Computed values

Compound & Space group & Theory & Result \\
\hline
Ge4STe3 & Cm & HSE06 hybrid DFT & unit-cell edge length a 23.91 Å; b lattice parameter 8.107 Å; unit-cell edge length c 4.368 Å \\
FeGaAl & I4mm & r2SCAN meta-GGA & unit-cell edge length a 3.014 Å; unit-cell edge length c 8.263 Å \\
Ag7Cu2 & C2/m & r2SCAN meta-GGA & unit-cell edge length a 9.550 Å; b lattice parameter 2.896 Å; unit-cell edge length c 11.37 Å; volumetric mass density 10.17 g/cm³; mean NN distance 2.695 Å; angle β between the conventional lattice vectors a and c 113.6 deg \\
TbIr2B2 & Fddd & DFT (PBEsol) & unit-cell edge length a 5.818 Å; b lattice parameter 9.225 Å; unit-cell edge length c 10.72 Å; volumetric mass density 13.05 g/cm³; mean NN distance 2.235 Å; minimum distance between any two atoms 2.058 Å \\